With HSE06 hybrid DFT, we obtain for the ZrTa₂Si₂(1 0 0) surface in No. 127 (10.3 Å thick film) a work function Φ of 4.32 eV. Calculations on the Sc₃GaO(101̄0) surface in No. 194 (15.8 Å thick film) with GGA-PBEsol yield a work function Φ of 3.96 eV. With HSE06 hybrid DFT, we obtain for a film with its surfaces parallel to the (001) planes of HfVO₄ (~10 Å thick ({110} of the parent tetragonal lattice), outermost O replaced by Se) (remark: doubtful: the k-mesh, or the interpolation on it, may be too coarse) a work function Φ of 6.04 eV. With HSE06 hybrid DFT, we obtain for the Hf₂ZrNbN₄(112̄0) surface in No. 166 (7.9 Å thick film) a work function Φ of 3.35 eV. Calculations on the (010) surface of HfTi2N2 in Immm (6.1 Å film) with HSE12s+SOC yield a work function Φ of 2.87 eV. With HSE06 hybrid DFT, we obtain for the La₂HfZrPt₂(0 0 1) surface in No. 72 (7.0 Å thick film) a work function Φ of 3.08 eV. With HSE06 hybrid DFT, we obtain for an isolated sheet of Nb₂WS₄Se₂ (remark: doubtful) a work function Φ of 6.24 eV. With HISS, we obtain for a (110) film of MgTaPt2 (about 12 Å thick, with In for the outermost Mg) a work function Φ of 4.75 eV. With r2SCAN meta-GGA, we obtain for the V₂MoO₆(0 0 1) surface in No. 136 (16.5 Å thick film) a work function Φ of 4.20 eV. With WC, we obtain for a film with its surfaces parallel to the (112̄0) planes of CaPtAl₂ (ca. 9 Å thick, in the ordered crystal's own setting, outermost Al sites occupied by In) a work function Φ of 3.81 eV. Calculations on a (1 1 0)-oriented surface of ThSe (thorium monoselenide) in No. 221 (20.4 Å thick film) with TASK yield a work function Φ of 0.83 eV. With GGA-PBEsol, we obtain for the YScAgCu(1 1 0) surface in No. 99 (4.8 Å thick film) a work function Φ of 3.33 eV. With r2SCAN meta-GGA, we obtain for the CsCO₃(112̄0) surface in No. 167 (11.9 Å thick film) a work function Φ of 6.11 eV. Calculations on the Ti₃MoN₂(1 0 0) surface in No. 12 (8.5 Å thick film) with OFR2 yield a work function Φ of 3.31 eV. Calculations on As_S (next to 3 Ti) in a sheet of ZrTi₂Sn₂S₁₀ (1 out of 30) with r2SCAN meta-GGA yield a work function Φ of 6.25 eV. Calculations on the (100) surface of Pt3Au2Cu4 in C2/m (8.0 Å film) with r2SCAN+rVV10 yield a work function Φ of 4.91 eV.